DFT results

niobium vanadium oxide (NbVO$_{5}$) (P2$_{1}$/m) was studied in r2SCAN+rVV10, where its D$_{calc}$ equals 4.46 g cm⁻³, its E$_{hull}$ (compound itself excluded from the hull) equals 98 meV/atom and its E$_{coh}$ per atom equals 6.35 eV atom⁻¹.

Within r²SCAN, the Li-Zr-Zn compound Li$_{3}$Zr$_{16}$Zn$_{29}$ (R32) is found to have a D$_{calc}$ of 7.03 g cm⁻³, an E$_{hull}$ (compound itself excluded from the hull) of 15 meV/atom, an E$_{coh}$ per atom of 3.21 eV atom⁻¹ and a DOS at E$_{F}$ of 0.39 per eV per atom.

Within r²SCAN, the Hf-Zr-Ru compound HfZrRu$_{2}$ (Fm-3m) is found to have a D$_{calc}$ of 11.47 g cm⁻³, an E$_{hull}$ (compound itself excluded from the hull) of 1 meV/atom, an E$_{coh}$ per atom of 6.95 eV atom⁻¹ and a DOS at E$_{F}$ of 0.19 per eV per atom.

eta-carbide Mo$_{3}$Ni$_{3}$C was studied in r²SCAN, where its D$_{calc}$ equals 9.52 g cm⁻³, its E$_{hull}$ (compound itself excluded from the hull) equals 45 meV/atom, its E$_{coh}$ per atom equals 5.54 eV atom⁻¹ and its DOS at E$_{F}$ equals 1.10 per eV per atom.

Within r2SCAN0, Ba7Ca8PbO16 (Pm) is found to have a D$_{calc}$ of 5.19 g cm⁻³ and an E$_{hull}$ (compound itself excluded from the hull) of 90 meV/atom.

geikielite (magnesium titanate) (R-3) was studied in r²SCAN, where its D$_{calc}$ equals 3.90 g cm⁻³, its E$_{hull}$ (compound itself excluded from the hull) equals -20 meV/atom and its E$_{coh}$ per atom equals 6.22 eV atom⁻¹. In the lab, MgTiO3 (R-3) shows a density of 3.85 g/cm³.

Al$_{8}$NbMo$_{3}$N$_{16}$H$_{8}$ (Pmm2) was studied in r²SCAN, where its D$_{calc}$ equals 3.97 g cm⁻³, its E$_{hull}$ (compound itself excluded from the hull) equals 70 meV/atom, its E$_{coh}$ per atom equals 5.07 eV atom⁻¹ and its DOS at E$_{F}$ equals 0.05 per eV per atom.

Within r²SCAN, yttrium cobalt tungsten oxide (YCoWO$_{6}$) (Pna2$_{1}$) is found to have a D$_{calc}$ of 7.17 g cm⁻³, an E$_{hull}$ (compound itself excluded from the hull) of 28 meV/atom and an E$_{coh}$ per atom of 6.29 eV atom⁻¹.

K6OS2 (P-62m) was studied in r2SCAN+rVV10, where its D$_{calc}$ equals 2.26 g cm⁻³, its E$_{hull}$ (compound itself excluded from the hull) equals 51 meV/atom and its E$_{coh}$ per atom equals 2.82 eV atom⁻¹.

Within r2SCAN+rVV10, PdCu2Be6 (I41/amd) is found to have a D$_{calc}$ of 5.80 g cm⁻³, an E$_{hull}$ (compound itself excluded from the hull) of -1 meV/atom, an E$_{coh}$ per atom of 4.25 eV atom⁻¹ and a DOS at E$_{F}$ of 0.20 per eV per atom.

Sc$_{6}$Sb$_{3}$N$_{5}$ (P-3m1) was studied in r²SCAN, where its D$_{calc}$ equals 5.42 g cm⁻³, its E$_{hull}$ (compound itself excluded from the hull) equals 102 meV/atom, its E$_{coh}$ per atom equals 5.60 eV atom⁻¹ and its DOS at E$_{F}$ equals 0.23 per eV per atom.

Within r2SCAN+rVV10, rubidium copper aluminum arsenide (Rb$_{2}$CuAlAs$_{2}$) (Ibam) is found to have a D$_{calc}$ of 4.57 g cm⁻³, an E$_{hull}$ (compound itself excluded from the hull) of 65 meV/atom and an E$_{coh}$ per atom of 3.12 eV atom⁻¹.